DFT results

Within HSE06 on r²SCAN geometries, a Ga atom (bonded to 4 O; 2.14 Å from the defect) at an O vacancy (charge 0; the missing O was bonded to 1 In, 1 Ga and 1 Zn; nearest metals In at 1.7 Å, Zn at 2.0 Å, Ga at 2.1 Å, Zn at 2.8 Å and Ga at 3.1 Å) in amorphous InGaZnO4 quenched at 3 K/ps (remark: such values missed their lab check; a learned potential made the glass; it may ionize in a larger cell) is found to have a C_Q(⁷¹Ga) of -17.1 MHz.